Computed values

Q: What does DFT (r2SCAN) give for monoclinic K5Zr2F13 (space group C2/m, #12)?
A: The electron density of states mass is 7.4 m_e, the effective density of conduction states at 300 K is 5e+20 per cm³, the distance to the next conduction band is 0.06 eV, the hole mass is 26 m_e, the hole density of states mass is 22 m_e and the effective density of valence states at 300 K is 2.6e+21 per cm³.

Q: What does DFT (r2SCAN) give for K2CaMgH6 (space group Fm-3m)?
A: The electron density of states mass is 1.2 m_e, the effective density of conduction states at 300 K is 3.3e+19 per cm³, the distance to the next conduction band is 1.72 eV, the hole mass is 8.1 m_e, the hole density of states mass is 22 m_e and the effective density of valence states at 300 K is 2.6e+21 per cm³.

Task: estimate the DFT (r2SCAN) result for Ag2PdF5 (space group C2/c).
Answer: electron density of states mass 11 m_e, effective density of conduction states at 300 K 9.6e+20 per cm³, distance to the next conduction band of its spin 0.15 eV, hole mass 1.5 m_e, hole density of states mass 6.8 m_e and effective density of valence states at 300 K 4.5e+20 per cm³

Task: estimate the r2SCAN+rVV10 result for orthorhombic C12H20Si2 (space group C2221, #20).
Answer: electron density of states mass 2.8 m_e, effective density of conduction states at 300 K 1.1e+20 per cm³, distance to the next conduction band 0.00 eV, hole mass 11 m_e, hole density of states mass 9.8 m_e and effective density of valence states at 300 K 7.6e+20 per cm³

Task: estimate the r2SCAN+U result for monoclinic AgMgNiF6 (space group C2/c, #15).
Answer: electron density of states mass 4.0 m_e, effective density of conduction states at 300 K 2e+20 per cm³, distance to the next conduction band of its spin 0.09 eV, distance to the conduction bottom of the other spin 4.07 eV, hole mass 3.5 m_e and hole density of states mass 3.3 m_e

Task: estimate the r2SCAN+U+rVV10 result for monoclinic Rb3NaFe2Cl8 (space group C2/m, #12).
Answer: electron density of states mass 10 m_e, effective density of conduction states at 300 K 8.1e+20 per cm³, distance to the next conduction band of its spin 0.00 eV, hole mass 29 m_e, hole density of states mass 11 m_e and effective density of valence states at 300 K 9.7e+20 per cm³

Task: estimate the DFT (r2SCAN) result for rhombohedral Rb2NaRh3F12 (space group R-3m, #166).
Answer: electron density of states mass 14 m_e, effective density of conduction states at 300 K 1.3e+21 per cm³, distance to the next conduction band 0.00 eV, hole mass 8.7 m_e, hole density of states mass 19 m_e and effective density of valence states at 300 K 2e+21 per cm³

Task: estimate the DFT (r2SCAN) result for cubic LiHfCoSn (space group F-43m, #216).
Answer: electron density of states mass 6.7 m_e, effective density of conduction states at 300 K 4.4e+20 per cm³, distance to the next conduction band 1.08 eV, hole mass 1.3 m_e, hole density of states mass 5.3 m_e and effective density of valence states at 300 K 3e+20 per cm³